Relaxed structures from a DFT study of Mn on In's site at the In core of the perfect 60° dislocation in InP (F-43m)

They can include metastable forms and reference structures, such as a clean host or a free molecule. Learned potentials proposed many of the starting structures, and made any amorphous part.

The defect in the dipole's cell (In287MnP288, charge -2, net moment 4 μB), relaxed in r2SCAN:
576
Lattice="19.6787 -20.5315 -0.9592 23.5939 20.5315 0.4259 0 0 16.707" pbc="T T T"
P 23.939 -3.846 -0.069
In 19.056 -2.977 -0.07
In 26.354 -2.982 -0.062
P 16.715 -3.884 0.04
P 21.714 -7.258 0.124
P 29.094 -7.186 0.132
In 24.121 -6.405 0.088
P 31.58 -3.566 0.074
P 21.507 -17.533 0.218
In 23.963 -16.658 0.207
P 24.134 -14.091 0.227
In 26.58 -13.255 0.228
P 26.643 -10.669 0.19
In 21.774 -9.819 0.202
In 29.079 -9.795 0.212
In 16.907 -6.424 0.21
In 31.522 -6.206 0.183
P 11.423 -0.632 0.239
In 16.762 -16.698 0.292
In 19.329 -13.25 0.271
P 19.376 -10.691 0.266
P 16.937 -14.138 0.35
In 14.617 -9.86 0.407
P 14.552 -7.326 0.414
In 34.205 -2.826 0.42
P 12.241 -10.727 0.546
In 12.065 -3.086 0.457
In 9.827 -6.62 0.649
P 42.141 -0.467 0.582
In 37.339 0.417 0.674
P 7.412 -7.332 0.774
P 9.805 -4.129 0.806
P 34.832 -0.346 0.842
P 37.963 2.937 0.808
In 5.354 -2.933 0.937
In 35.842 7.281 0.912
In 33.446 4 1.019
P 33.436 6.528 1.031
P 6.035 -0.445 1.146
In 1.311 0.465 1.107
P 31.086 3.138 1.135
In 31.018 10.68 1.118
In 8.567 0.384 1.166
P 9.21 2.899 1.195
In 28.657 7.361 1.188
P 28.614 9.887 1.215
In 11.794 3.609 1.275
P 11.773 6.257 1.252
P 26.312 6.413 1.306
In 14.189 7.215 1.315
P 14.208 9.829 1.252
P 21.486 9.811 1.343
In 16.647 10.677 1.322
In 23.886 10.691 1.312
P 16.728 13.257 1.325
In 26.343 14.154 1.306
P 16.859 2.955 1.438
In 26.474 3.861 1.373
P 19.117 6.388 1.378
In 21.524 7.248 1.37
P 23.95 13.249 1.351
In 19.174 14.097 1.367
P 19.405 16.655 1.433
P 26.542 16.704 1.401
In 21.856 17.546 1.442
P 14.925 -0.557 1.466
P 24.116 2.961 1.465
In 19.269 3.822 1.467
In 17.267 0.403 1.625
P 22.161 -0.464 1.706
P 29.355 -0.406 1.666
In 24.53 0.424 1.69
P 20.286 -3.851 2.039
In 22.67 -2.988 1.995
In 31.565 0.756 2.028
P 27.683 -3.8 2.06
In 15.505 -3.007 2.11
In 30.124 -2.861 2.092
P 25.377 -7.244 2.188
In 20.488 -6.403 2.206
In 27.801 -6.37 2.204
In 20.338 -16.664 2.312
In 22.933 -13.234 2.316
P 22.99 -10.668 2.291
P 30.279 -10.719 2.314
In 25.412 -9.816 2.271
P 18.11 -7.282 2.298
P 32.734 -7.153 2.296
P 17.924 -17.572 2.361
P 20.518 -14.104 2.352
In 15.78 -13.258 2.449
In 18.181 -9.832 2.359
In 35.207 -6.371 2.45
P 15.802 -10.712 2.482
In 13.363 -6.484 2.516
P 13.225 -3.961 2.523
P 35.403 -3.806 2.492
In 37.911 -2.985 2.568
In 11.049 -9.916 2.65
P 11.017 -7.405 2.719
P 38.58 -0.488 2.688
In 41.009 0.428 2.673
In 6.286 -6.443 2.881
In 8.775 -3.176 2.923
Mn 34.036 0.607 2.946
In 36.849 3.875 2.905
P 6.373 -3.906 3.007
P 36.994 6.415 2.982
P 34.503 3.001 3.062
In 32.254 7.363 3.123
P 2.441 -0.424 3.195
In 4.909 0.464 3.23
In 29.953 4.062 3.214
P 32.219 9.883 3.189
P 9.524 -0.732 3.287
P 5.473 2.995 3.254
In 7.984 3.798 3.279
P 8.103 6.384 3.281
P 29.854 6.577 3.259
In 10.569 7.194 3.328
In 27.447 10.726 3.321
In 13.006 10.76 3.325
In 13.559 0.257 3.429
P 13.138 2.841 3.386
P 27.674 2.991 3.449
P 15.452 6.371 3.42
In 25.123 7.274 3.399
P 17.862 9.811 3.417
P 25.069 9.828 3.393
In 20.283 10.668 3.432
P 27.48 13.266 3.382
In 22.778 14.115 3.447
In 15.556 3.783 3.495
In 22.908 3.835 3.543
P 22.739 6.393 3.46
In 17.877 7.235 3.458
P 20.363 13.233 3.455
P 23.007 16.672 3.525
In 25.425 17.593 3.501
P 20.522 2.967 3.574
In 28.103 0.452 3.727
P 18.548 -0.457 3.757
P 25.755 -0.467 3.805
In 20.926 0.423 3.766
P 23.939 -3.846 4.108
In 19.058 -2.974 4.107
In 26.354 -2.977 4.111
P 16.716 -3.881 4.217
P 31.606 -3.543 4.233
P 21.715 -7.257 4.3
P 29.102 -7.178 4.307
In 24.121 -6.403 4.264
P 21.509 -17.532 4.394
In 23.965 -16.657 4.385
P 24.136 -14.089 4.403
In 26.582 -13.252 4.405
In 19.334 -13.246 4.446
P 19.377 -10.688 4.442
P 26.646 -10.666 4.366
In 21.775 -9.817 4.378
In 29.082 -9.787 4.388
In 16.911 -6.421 4.387
In 31.529 -6.182 4.355
P 11.421 -0.631 4.416
In 16.774 -16.691 4.456
P 16.944 -14.133 4.524
In 14.623 -9.852 4.582
P 14.555 -7.32 4.591
In 12.064 -3.085 4.633
In 34.259 -2.79 4.558
P 12.247 -10.712 4.723
In 9.827 -6.619 4.826
P 42.135 -0.461 4.765
In 37.47 0.406 4.789
P 35.046 -0.359 4.869
P 7.412 -7.332 4.952
P 9.805 -4.129 4.983
P 37.987 2.941 4.957
In 5.354 -2.932 5.114
In 33.454 4.061 5.122
In 35.851 7.299 5.08
In 31.683 0.738 5.155
P 33.441 6.576 5.197
P 6.036 -0.445 5.323
In 8.568 0.385 5.344
In 1.307 0.466 5.288
P 31.086 3.235 5.286
In 31.018 10.679 5.294
P 9.21 2.9 5.372
P 11.773 6.258 5.429
In 28.669 7.35 5.372
P 14.209 9.831 5.428
P 28.618 9.879 5.399
In 11.794 3.61 5.452
In 26.476 3.865 5.517
P 26.316 6.417 5.482
In 14.189 7.216 5.492
In 21.525 7.249 5.545
P 21.487 9.812 5.52
In 16.646 10.681 5.499
In 23.887 10.691 5.489
P 23.951 13.249 5.528
P 16.726 13.26 5.503
In 19.17 14.1 5.546
In 26.343 14.155 5.482
P 14.924 -0.556 5.643
P 16.859 2.955 5.615
P 24.121 2.96 5.64
In 19.27 3.822 5.643
P 19.117 6.388 5.555
P 19.401 16.659 5.616
P 26.542 16.705 5.578
In 21.853 17.552 5.621
P 29.442 -0.35 5.803
In 17.267 0.403 5.802
P 22.174 -0.459 5.889
In 24.549 0.424 5.872
P 20.289 -3.848 6.216
P 27.7 -3.781 6.229
In 22.673 -2.985 6.171
In 30.139 -2.814 6.232
In 15.504 -3.006 6.287
In 25.416 -9.809 6.447
P 25.384 -7.235 6.363
In 20.491 -6.4 6.383
In 27.809 -6.355 6.374
P 17.927 -17.569 6.533
In 20.341 -16.662 6.488
P 20.52 -14.101 6.528
In 22.936 -13.23 6.492
P 22.994 -10.664 6.467
P 30.28 -10.718 6.489
In 18.185 -9.828 6.535
P 18.113 -7.279 6.475
P 32.733 -7.151 6.468
In 15.787 -13.251 6.622
In 35.204 -6.365 6.627
P 15.806 -10.706 6.658
In 13.363 -6.483 6.693
P 13.225 -3.961 6.7
P 35.391 -3.798 6.668
In 37.899 -2.977 6.746
In 11.047 -9.916 6.827
P 11.017 -7.405 6.896
P 38.582 -0.482 6.886
In 41.014 0.429 6.869
In 33.818 0.613 6.954
In 6.286 -6.442 7.058
In 8.775 -3.176 7.1
In 36.895 3.88 7.053
P 37.002 6.422 7.149
P 6.373 -3.906 7.184
P 34.517 3.099 7.193
In 32.25 7.364 7.298
P 2.442 -0.424 7.375
In 4.909 0.464 7.407
P 5.473 2.995 7.431
In 29.94 4.016 7.374
P 29.863 6.543 7.447
P 32.217 9.883 7.368
P 9.523 -0.732 7.465
In 7.984 3.799 7.456
P 8.103 6.385 7.458
In 10.569 7.195 7.504
In 27.446 10.729 7.497
In 13.006 10.762 7.499
In 13.558 0.257 7.606
P 13.137 2.842 7.563
P 27.649 3.016 7.625
P 15.452 6.371 7.597
P 22.738 6.395 7.636
In 17.877 7.236 7.634
In 25.122 7.273 7.572
P 17.863 9.811 7.593
P 25.069 9.827 7.571
In 20.284 10.668 7.609
P 20.363 13.233 7.632
P 27.48 13.269 7.559
In 22.778 14.116 7.624
P 20.523 2.967 7.75
In 15.556 3.784 7.672
In 22.909 3.838 7.713
P 23.007 16.673 7.701
In 25.426 17.593 7.678
In 28.18 0.512 7.835
P 18.548 -0.456 7.933
In 20.925 0.423 7.941
P 25.827 -0.444 7.976
P 23.95 -3.835 8.283
In 19.058 -2.974 8.283
In 26.365 -2.965 8.277
In 24.127 -6.396 8.438
P 16.716 -3.881 8.394
P 31.585 -3.549 8.407
P 26.646 -10.665 8.542
P 21.72 -7.251 8.476
P 29.098 -7.179 8.481
In 31.525 -6.193 8.528
P 21.509 -17.53 8.572
In 16.784 -16.689 8.63
In 23.965 -16.657 8.562
P 24.136 -14.088 8.58
In 26.582 -13.252 8.582
In 19.336 -13.244 8.622
P 19.381 -10.685 8.619
In 21.779 -9.813 8.554
In 29.082 -9.789 8.563
In 16.91 -6.421 8.563
P 11.421 -0.631 8.593
P 16.944 -14.131 8.7
In 34.215 -2.853 8.748
In 14.622 -9.854 8.757
P 14.555 -7.321 8.767
In 12.064 -3.085 8.81
P 12.245 -10.718 8.898
In 9.828 -6.619 9.003
P 42.142 -0.465 8.952
P 34.955 -0.373 9.019
In 37.425 0.432 8.952
P 7.412 -7.332 9.129
P 37.985 2.952 9.132
P 9.805 -4.129 9.159
In 35.854 7.292 9.249
In 5.354 -2.933 9.292
In 33.46 4.055 9.288
P 33.439 6.568 9.371
P 6.033 -0.445 9.503
In 8.565 0.384 9.521
In 1.312 0.467 9.47
P 9.209 2.899 9.549
P 31.088 3.225 9.476
In 28.665 7.353 9.537
In 31.018 10.681 9.472
In 11.793 3.61 9.629
P 11.773 6.258 9.605
P 14.208 9.831 9.603
P 28.617 9.881 9.573
In 26.461 3.871 9.706
P 19.117 6.389 9.732
P 26.314 6.42 9.661
In 14.189 7.216 9.668
In 21.524 7.249 9.722
P 21.487 9.812 9.697
In 16.646 10.68 9.675
In 23.887 10.691 9.665
P 23.95 13.25 9.705
P 16.726 13.259 9.677
In 19.171 14.1 9.723
In 26.343 14.154 9.66
P 14.924 -0.557 9.819
P 16.859 2.956 9.791
P 24.113 2.959 9.816
In 19.27 3.823 9.819
P 19.399 16.659 9.789
P 26.541 16.705 9.756
In 21.853 17.549 9.797
P 29.33 -0.418 10.017
In 17.267 0.403 9.978
In 24.561 0.425 10.024
P 22.184 -0.458 10.058
In 22.676 -2.984 10.345
In 31.436 0.863 10.292
P 20.291 -3.847 10.392
P 27.691 -3.794 10.407
In 30.14 -2.879 10.437
P 25.38 -7.239 10.54
In 15.504 -3.006 10.464
P 22.992 -10.665 10.644
In 25.415 -9.812 10.624
P 32.732 -7.153 10.644
In 20.493 -6.398 10.558
In 27.805 -6.368 10.552
P 17.922 -17.571 10.712
In 20.339 -16.663 10.665
P 20.518 -14.102 10.705
In 22.934 -13.232 10.669
P 30.279 -10.718 10.665
In 18.187 -9.826 10.712
P 18.114 -7.277 10.652
In 15.795 -13.245 10.799
P 15.807 -10.702 10.835
In 35.205 -6.375 10.802
P 35.392 -3.802 10.848
In 13.363 -6.484 10.87
P 13.225 -3.962 10.877
In 37.905 -2.983 10.922
In 11.05 -9.918 11.003
P 38.541 -0.474 11.046
In 40.991 0.43 11.036
P 11.017 -7.407 11.073
In 6.287 -6.445 11.237
In 34.029 0.667 11.183
In 36.932 3.905 11.238
In 8.775 -3.177 11.277
P 37.006 6.439 11.328
P 6.374 -3.908 11.361
P 34.541 3.156 11.378
In 32.259 7.364 11.477
P 32.219 9.882 11.545
P 9.524 -0.733 11.64
P 2.437 -0.423 11.559
In 4.906 0.464 11.588
P 5.471 2.995 11.61
In 7.983 3.798 11.633
In 29.921 4.06 11.569
P 8.102 6.384 11.635
P 29.861 6.571 11.623
P 13.138 2.841 11.739
In 10.568 7.193 11.681
P 25.069 9.828 11.748
In 27.447 10.725 11.675
In 13.006 10.758 11.676
P 27.481 13.265 11.735
In 13.558 0.257 11.782
P 27.648 3.012 11.806
In 15.556 3.784 11.848
P 15.452 6.371 11.773
P 22.738 6.392 11.813
In 17.876 7.236 11.811
In 25.121 7.275 11.753
P 17.861 9.812 11.771
In 20.283 10.669 11.786
P 20.362 13.234 11.809
In 22.778 14.116 11.802
P 20.521 2.966 11.926
In 22.906 3.836 11.894
P 23.005 16.673 11.88
In 25.423 17.594 11.855
P 18.551 -0.457 12.107
In 20.93 0.422 12.111
In 28.098 0.497 12.074
P 25.771 -0.467 12.162
P 23.943 -3.843 12.461
In 19.058 -2.974 12.46
In 26.359 -2.983 12.46
In 24.123 -6.403 12.617
P 16.716 -3.882 12.57
P 31.583 -3.563 12.603
In 23.959 -16.659 12.74
P 26.644 -10.668 12.72
In 21.777 -9.816 12.732
In 29.08 -9.795 12.741
P 21.716 -7.255 12.653
P 29.095 -7.184 12.66
In 16.91 -6.422 12.74
In 31.525 -6.21 12.711
P 21.5 -17.533 12.751
In 16.789 -16.69 12.813
P 24.132 -14.09 12.757
In 26.579 -13.255 12.759
In 19.335 -13.246 12.8
P 19.378 -10.687 12.796
P 11.422 -0.632 12.769
P 16.943 -14.131 12.879
In 14.621 -9.855 12.936
P 14.554 -7.323 12.944
In 34.216 -2.882 12.937
In 12.064 -3.087 12.987
P 12.244 -10.721 13.076
P 42.107 -0.456 13.133
In 9.827 -6.622 13.18
P 34.987 -0.409 13.243
In 37.454 0.427 13.155
P 7.412 -7.338 13.307
P 9.805 -4.131 13.336
P 37.988 2.952 13.318
In 35.853 7.289 13.435
In 5.355 -2.933 13.467
In 33.445 4.051 13.497
In 1.29 0.466 13.648
P 31.078 3.202 13.645
P 33.437 6.564 13.553
P 6.039 -0.446 13.677
In 8.569 0.385 13.697
P 9.211 2.9 13.725
In 28.664 7.35 13.73
In 31.02 10.673 13.653
In 11.795 3.61 13.805
P 11.773 6.257 13.782
P 26.313 6.417 13.839
In 14.189 7.216 13.845
P 14.209 9.831 13.78
P 28.617 9.878 13.753
In 23.885 10.69 13.842
In 26.343 14.155 13.834
In 26.464 3.868 13.898
P 19.116 6.387 13.908
In 21.523 7.247 13.898
P 21.486 9.81 13.872
In 16.646 10.682 13.853
P 23.951 13.248 13.88
P 16.723 13.264 13.858
In 19.17 14.103 13.9
P 26.543 16.704 13.929
P 14.924 -0.558 13.995
P 16.858 2.954 13.967
P 24.114 2.959 13.995
In 19.269 3.821 13.996
P 19.395 16.664 13.971
In 21.85 17.552 13.975
P 22.168 -0.463 14.238
P 29.32 -0.421 14.207
In 17.267 0.402 14.152
In 24.539 0.424 14.22
In 22.672 -2.988 14.524
In 31.427 0.852 14.533
P 20.288 -3.85 14.568
P 27.684 -3.799 14.589
In 15.504 -3.008 14.64
In 30.131 -2.884 14.632
P 25.377 -7.243 14.718
In 20.49 -6.401 14.736
In 27.802 -6.373 14.733
In 20.33 -16.666 14.847
In 22.931 -13.235 14.847
P 22.99 -10.668 14.822
P 30.279 -10.72 14.843
In 25.412 -9.816 14.801
P 18.112 -7.279 14.829
P 32.732 -7.157 14.826
P 17.911 -17.574 14.9
P 20.514 -14.105 14.884
In 18.185 -9.828 14.889
In 15.791 -13.248 14.98
P 15.805 -10.705 15.013
In 13.362 -6.486 15.047
In 35.203 -6.371 14.987
P 35.385 -3.797 15.047
P 13.225 -3.963 15.053
In 37.898 -2.98 15.105
In 11.047 -9.921 15.182
In 40.964 0.428 15.233
P 11.016 -7.409 15.25
P 38.504 -0.467 15.273
In 6.286 -6.443 15.411
In 34.028 0.663 15.4
In 36.929 3.897 15.432
P 6.374 -3.906 15.537
In 8.775 -3.176 15.453
P 37.003 6.433 15.511
P 34.538 3.152 15.57
P 2.442 -0.426 15.723
In 32.261 7.349 15.67
P 32.219 9.87 15.725
P 9.525 -0.733 15.817
In 4.91 0.464 15.758
P 5.472 2.995 15.784
In 7.984 3.798 15.809
In 29.944 4.031 15.781
P 8.102 6.383 15.811
P 29.864 6.549 15.804
In 27.442 10.732 15.848
P 13.138 2.841 15.916
In 10.568 7.192 15.858
In 25.119 7.273 15.932
P 17.862 9.81 15.946
P 25.067 9.827 15.924
In 13.007 10.755 15.854
P 27.479 13.271 15.91
In 13.56 0.257 15.959
P 27.655 3.002 15.986
In 15.556 3.783 16.025
P 15.452 6.371 15.95
P 22.735 6.393 15.989
In 17.877 7.234 15.987
In 20.284 10.667 15.961
P 20.364 13.231 15.982
In 22.78 14.114 15.976
In 25.427 17.591 16.03
P 20.52 2.966 16.103
In 22.906 3.836 16.074
P 23.009 16.67 16.052
P 18.544 -0.459 16.284
P 25.765 -0.468 16.342
In 20.919 0.421 16.292
In 28.1 0.483 16.283
